First-principles data

α-quartz SiO2 in P3221, Al on Si's site next to interstitial Cu, charge +1, spin 1/2, about C1 symmetry, nucleus: O with 2 Si at 1.68 Å and 1 Cu at 1.92 Å, 1.92 Å from the atom with the most spin / r2SCAN on HSE06 geometries (remark: in a test radical the isotropic part was over 25% off the all-electron value) / ¹⁷O isotropic hyperfine coupling constant: -26.6 MHz / A_dip(¹⁷O) (A∥ = A_iso + 2A_dip): -8.30 MHz
monoclinic HfO2 in P21/c, interstitial Ni, charge -1, spin 1/2, about C1 symmetry, nucleus: O with 4 Hf at 2.10 to 2.26 Å and 1 Ni at 2.14 Å, 2.14 Å from the atom with the most spin / DFT-HSE06 (remark: this charge is never the stable one) / ¹⁷O isotropic hyperfine coupling constant: -57.7 MHz / A_dip(¹⁷O) (A∥ = A_iso + 2A_dip): -10.3 MHz / ¹⁷O nuclear quadrupole coupling e²Qq/h: 1.52 MHz / η_EFG: 0.41 / Voronoi spin population of the atom: 0.066 electrons / integrated s spin density inside the atomic PAW sphere: 0.006 electrons